Simulation summary

Q: What does DFT-HSE06 give for In4P3As (space group P3m1) (+2.4% uniaxial deformation along [0001])?
A: The average transverse strain is -0.491 %.

Q: What does DFT-r2SCAN give for GaSn3C3N (space group Pm)?
A: The lowest optical phonon frequency at Γ (imaginary shown as negative) is 100.2 1/cm.

Task: estimate the DFT-r2SCAN result for Sr2PdH4 (space group I4/mmm).
Answer: calculated energy band gap 1.09 eV

Task: estimate the DFT-PBEsol result for YGeS (space group P4/nmm) (remark: without LO-TO splitting).
Answer: highest phonon wavenumber at q = 0 (without LO–TO splitting) 291 1/cm

Task: estimate the DFT-r2SCAN result for Ir5Cd (space group P4/mmm).
Answer: lowest optical phonon frequency at Γ (imaginary shown as negative) 64.06 1/cm

Q: What does DFT-PBEsol give for VCo (space group Pm-3m) (remark: without LO-TO splitting)?
A: The highest phonon wavenumber at q = 0 (without LO–TO splitting) is 204 1/cm.

Q: What does rVV10 give for SnBi4Se7 (space group P-3m1) (remark: without LO-TO splitting)?
A: The highest phonon wavenumber at q = 0 (without LO–TO splitting) is 168 1/cm.

Task: estimate the DFT-HSE06 result for RbBrF (space group I4/mmm).
Answer: length of lattice vector a 4.088 angstrom, c-axis length 19.83 angstrom, ρ 3.696 g/cc, mean nearest-neighbour (NN) spacing 2.542 angstrom and average distance from Br to its 2 nearest neighbors 2.427 angstrom

Q: What does HSE12s give for TaNi2Si2 (space group I4/mmm)?
A: The atomic volume is 12.5 A^3/atom.

Task: estimate the vdW-DF-C09 result for Sn4S5Se3 (space group Pm) (remark: doubtful: it includes the strain energy of another functional's geometry).
Answer: E_f -0.51 eV per atom

Q: What does DFT-r2SCAN give for LaZrCu2Sb2 (space group P-3m1)?
A: The atomic volume is 21.8 A^3/atom.

Q: What does r2SCAN+D3(BJ) give for ZrTi3Se8 (space group R-3m)?
A: The E_f is -1.34 eV per atom.